NbTiN2 in #123; rVV10; N(E) within ~0.4 eV of E_F: 0.457 states/eV per atom
WZrCS in #187, oxygen incorporated on the sulfur sublattice (next to 6 Zr), sublattice concentration 1/8; GGA-PBEsol; N(E) within ~0.4 eV of E_F: 0.393 states/eV per atom
Cd4RbAs3 in #166, silicon incorporated on the arsenic sublattice (8-fold site), sublattice concentration 1/12; r²SCAN (remark: doubtful); N(E) within ~0.4 eV of E_F: 0.137 states/eV per atom
NiTiSi2 in #47, tantalum incorporated on the titanium sublattice, 25% Ta doping, +1.5% biaxial strain in the (010) plane ({110} in the parent tetragonal cell); AM05; N(E) within ~0.4 eV of E_F: 0.502 states/eV per atom
Ti2HfN3 in #164; LAK; N(E) within ~0.4 eV of E_F: 0.362 states/eV per atom
TiMo3N4 in P-3m1, under +2% of biaxial strain in the (0001) plane; GGA-PBE; N(E) within ~0.4 eV of E_F: 0.417 states/eV per atom
Ta4NbN5 in P-6m2, C substituting for N (site 2 of 3), 5% C; r²SCAN+SOC (remark: doubtful); N(E) within ~0.4 eV of E_F: 0.117 states/eV per atom
TiZrSe2Te2 in #6; optB88-vdW; N(E) within ~0.4 eV of E_F: 0.354 states/eV per atom
Al11NiTi4 in #99; GGA-PBE; N(E) within ~0.4 eV of E_F: 0.529 states/eV per atom; near-E_F spin polarization: -2.07 %; highest spin magnetic moment among all atomic sites: 0.285 μB
heptascandium decachloride in #12; r²SCAN; N(E) within ~0.4 eV of E_F: 0.475 states/eV per atom
Zr3HfN4 in #47; SCAN; N(E) within ~0.4 eV of E_F: 0.305 states/eV per atom
Ti2Hf in #164; GGA-PBE (remark: doubtful: the average over energy may be far from the value at the Fermi level itself, and can even change the other way); N(E) within ~0.4 eV of E_F: 1.128 states/eV per atom
WMoN2 in P3m1, neutral Mo-on-W antisite, under +1% of biaxial strain in the (0001) plane, 36-atom cell; optB88-vdW; N(E) within ~0.4 eV of E_F: 0.585 states/eV per atom
iridium dioxide in #136, fluorine incorporated on the oxygen sublattice, sublattice concentration 1/16; GGA-PBEsol; N(E) within ~0.4 eV of E_F: 0.472 states/eV per atom
AgLi3 in #225; PBE+D3(BJ); N(E) within ~0.4 eV of E_F: 0.366 states/eV per atom
Zr2AlN in P63/mmc, Hf substituting for Zr, 6.25% Hf; GGA-PBEsol; N(E) within ~0.4 eV of E_F: 0.371 states/eV per atom
In3Ni2 in #164, cadmium incorporated on the indium sublattice (6-fold site), sublattice concentration 1/18; r²SCAN; N(E) within ~0.4 eV of E_F: 0.358 states/eV per atom
LiZr in #129; GGA-PBEsol; N(E) within ~0.4 eV of E_F: 0.814 states/eV per atom
B2 AlIr in #221, silicon incorporated on the aluminum sublattice, sublattice concentration 1/16; r²SCAN (remark: doubtful); N(E) within ~0.4 eV of E_F: 0.320 states/eV per atom
copper in #225, gold on a lattice site, sublattice concentration 1/27; GGA-PBEsol; N(E) within ~0.4 eV of E_F: 0.283 states/eV per atom
RhThSi3 in #107, zinc incorporated on the silicon sublattice (4-fold site), sublattice concentration 1/15; r²SCAN; N(E) within ~0.4 eV of E_F: 0.342 states/eV per atom
Mg7Li in #187; GGA-PBEsol; N(E) within ~0.4 eV of E_F: 0.397 states/eV per atom
SnTa6Si in #200; GGA-PBEsol; N(E) within ~0.4 eV of E_F: 0.968 states/eV per atom
TiSnSe4 in P-3m1, Sb substituting for Ti, 1 in 4; LAK; N(E) within ~0.4 eV of E_F: 0.166 states/eV per atom
Si4Ge3Sn in #156; SCAN; N(E) within ~0.4 eV of E_F: 0.096 states/eV per atom
Zr2HfN3 in #164; GGA-PBEsol; N(E) within ~0.4 eV of E_F: 0.302 states/eV per atom
WTa in #221; GGA-PBEsol; N(E) within ~0.4 eV of E_F: 0.716 states/eV per atom
rock-salt yttrium monoantimonide, tin incorporated on the antimony sublattice, 25% Sn doping; r²SCAN+rVV10; N(E) within ~0.4 eV of E_F: 0.310 states/eV per atom
palladium monosilicide in #198; GGA-PBEsol; N(E) within ~0.4 eV of E_F: 0.380 states/eV per atom
TiZrN2 in #123, neutral titanium vacancy, 32-site supercell; optB88-vdW; N(E) within ~0.4 eV of E_F: 0.421 states/eV per atom
AlMoB MAB phase in #63, neutral aluminum vacancy, 30-site supercell; r²SCAN; N(E) within ~0.4 eV of E_F: 0.235 states/eV per atom
Ge3Si2C in #156, neutral carbon antisite on the silicon site (site 1 of 2), 24-site supercell; LDA; N(E) within ~0.4 eV of E_F: 0.130 states/eV per atom